Computed values

We ran DFT (r2SCAN) on HfZrCu (space group Ima2) and found that its formation enthalpy is -0.10 eV atom⁻¹. We ran DFT (r2SCAN) on MgGaSi (space group P4/nmm) and found that its formation enthalpy is 0.11 eV atom⁻¹. We ran DFT (r2SCAN) on orthorhombic Na6MgCH4I8 (space group Pmm2, No. 25) and found that its formation enthalpy is -1.09 eV atom⁻¹. In the lab, NiLa (Cmcm) shows a formation enthalpy of -49.6 kJ/mol (298 K, high temperature calorimetry). We ran DFT (r2SCAN) on orthorhombic NiLa (space group Cmcm, No. 63) and found that its formation enthalpy is -0.26 eV atom⁻¹. When Cs2Zn10P3Br13 (space group Pc) is calculated with r2SCAN+rVV10, the formation enthalpy is -0.98 eV atom⁻¹. When TeI (α, P-1) is measured, the formation enthalpy is -7.91 kJ/mol (298.15 K, e.m.f.). When monoclinic TeI (space group C2/m, No. 12) is calculated with r2SCAN+D4, the formation enthalpy is 0.01 eV atom⁻¹. We ran r2SCAN+rVV10 on monoclinic BiSb2AsO6 (space group P21, No. 4) and found that its formation enthalpy is -1.37 eV atom⁻¹. We ran r2SCAN+rVV10 on orthorhombic AlNaSeS (space group Ima2, No. 46) and found that its formation enthalpy is -1.28 eV atom⁻¹. We ran r2SCAN+rVV10 on tetragonal Hg2MgF4 (space group I4mm, No. 107) and found that its formation enthalpy is -2.28 eV atom⁻¹. We ran r2SCAN+rVV10 on monoclinic VKO2F2 (space group P21, No. 4) (ISPIN = 1) and found that its formation enthalpy is -2.88 eV atom⁻¹. We ran DFT (r2SCAN) on cubic CaNa2GeO4 (space group P213, No. 198) and found that its formation enthalpy is -2.17 eV atom⁻¹. We ran DFT (r2SCAN) on tetragonal SnZr3O8 (space group I-42m, No. 121) and found that its formation enthalpy is -3.22 eV atom⁻¹. We ran r2SCAN+rVV10 on KLiBe2F6 (space group P1) and found that its formation enthalpy is -3.39 eV atom⁻¹. We ran DFT (r2SCAN) on rhombohedral Ir3YCaLi (space group R3m, No. 160) and found that its formation enthalpy is -0.55 eV atom⁻¹. When orthorhombic ZrSc (space group Pmma, No. 51) is calculated with r2SCAN+rVV10, the formation enthalpy is 0.01 eV atom⁻¹. We ran DFT (r2SCAN) on trigonal Rb3LuP2O8 (space group P-3, No. 147) and found that its formation enthalpy is -2.79 eV atom⁻¹. When triclinic SrS4O13 (space group P1, No. 1) is calculated with DFT (r2SCAN), the formation enthalpy is -1.57 eV atom⁻¹. When Rb2ZrF6 (space group P-3m1) is calculated with r2SCAN+rVV10, the formation enthalpy is -3.71 eV atom⁻¹. Measurements on MoC (simple hexagonal, P-6m2) find a formation enthalpy of -8.4 kJ/mol (298 K). We ran DFT (r2SCAN) on rhombohedral MoC (space group R3m, No. 160) and found that its formation enthalpy is 0.00 eV atom⁻¹. We ran DFT (r2SCAN) on tetragonal Cu2LiS2 (space group I4/mmm, No. 139) and found that its formation enthalpy is -0.50 eV atom⁻¹. We ran r2SCAN+rVV10 on rhombohedral BaHSBr (space group R3m, No. 160) and found that its formation enthalpy is -1.59 eV atom⁻¹. When Na2CuP (space group Cmcm) is calculated with DFT (r2SCAN), the formation enthalpy is -0.47 eV atom⁻¹. We ran DFT (r2SCAN) on ThPd2 (space group Cmcm) and found that its formation enthalpy is -0.88 eV atom⁻¹. We ran DFT (r2SCAN) on rhombohedral BaNa2K2Sb2 (space group R-3m, No. 166) and found that its formation enthalpy is -0.77 eV atom⁻¹. When tetragonal CsBrF (space group P4/mmm, No. 123) is calculated with rev-vdW-DF2, the formation enthalpy is -1.72 eV atom⁻¹. When SrSiP2 (space group I-42d) is calculated with DFT (r2SCAN), the formation enthalpy is -0.83 eV atom⁻¹. We ran DFT (r2SCAN) on tetragonal AuCu4KS2 (space group P4/mmm, No. 123) and found that its formation enthalpy is -0.39 eV atom⁻¹. When triclinic Li3Ge2Cl7 (space group P1, No. 1) is calculated with r2SCAN+rVV10, the formation enthalpy is -1.52 eV atom⁻¹. When Li2CuAl (space group R-3m) is calculated with r2SCAN+rVV10, the formation enthalpy is -0.14 eV atom⁻¹. When Zn2BeTe3 (space group Cc) is calculated with hybrid DFT (HSE06), the formation enthalpy is -0.57 eV atom⁻¹. When orthorhombic NbTaN2F2 (space group Pmm2, No. 25) is calculated with DFT (r2SCAN), the formation enthalpy is -1.99 eV atom⁻¹. We ran DFT-PBE on D03 Fe3Ge and found that its formation enthalpy is -0.10 eV atom⁻¹.